DFT results

| Formula | System | Functional | Remark | Hf 4f7/2 BE (vs. E_vac of the adsorbate-free surface, one-point calibration to experiment) [eV] |
|---|---|---|---|---|
| fluorinated (-111) facet of m-HfO2 (θ_F = 18.3 nm⁻²) | surface Hf atom (bonded to 3 O and 4 F, and to N of the adsorbate; 2.0 Å below the adsorbate-free surface's top heavy atom) beside intact adsorbed HNMe2, surface coverage 0.76 nm⁻² | PBEsol ΔSCF on r2SCAN+rVV10 geometries | its lab check passed, but had no case like this; the surface is metastable, as it has a lower form; its calibration, in a metal, may not carry over; a bond of the surface opens; less sure for a transition metal in a compound | 24.23 |